Calculations on plasma-free ALD of W metal on W(110) by successive pulses of WBr5, O2 and NH3 (doses: 10 Pa for 2 s then 100 Pa for 10 s then 100 Pa for 10 s, with 5 s purges) with a mean-field microkinetic model on RPBE//rev-vdW-DF2 (worse than guessing on published processes) (remark: this model missed its lab check; saturation is unsure, as dense layers rebuild the surface; no growth of W, with solid WO3 favoured; that may be false, as this functional puts deposition too far uphill) yield a net growth per cycle of tungsten at a deposition temperature of 100 °C of 0.00 atoms/nm², a net growth per cycle of tungsten at a deposition temperature of 200 °C of 0.00 atoms/nm² and a net growth per cycle of tungsten at a deposition temperature of 300 °C of 0.00 atoms/nm².